compound	symmetry	method	ΔEf [eV per atom]
AlSe	R3m	DFT-HSE06	-0.8
Dy2Mo3O12	P-421m	DFT-HSE06	-2.6
TiV2O4	Cmmm	r2SCAN+rVV10	-2.8
InAl2Sb3	Cc	r2SCAN+rVV10	-0.2
NiBaTeO6	P312, #149	r2SCANh	-1.6
CuAu-ordered Ga0.5Al0.5As	P-4m2, #115	HSE06+D3	-0.5
CdAgAsO4	Pnma, #62	DFT-r2SCAN	-1.2
Li4PtIn	P6/mmm	DFT-r2SCAN	-0.5
Ni5Pr2B4	C2/m, #12	DFT-r2SCAN	-0.5
IrNi3Zr4	Pmm2, #25	DFT-r2SCAN	-0.6
BiSn2Ga	R3m, #160	DFT-r2SCAN	0.0
Cu2LaSb2	P4/nmm, #129	r2SCAN+rVV10	-0.6
Co2YGe2	I4/mmm, #139	DFT-r2SCAN	-0.6
Li5Nb6O18	P1	DFT-r2SCAN	-2.7
ZrHf7Sr8N16	C2/m, #12	r2SCANh	-1.6
Sc3AsTe3	I4132, #214	DFT-r2SCAN	-1.5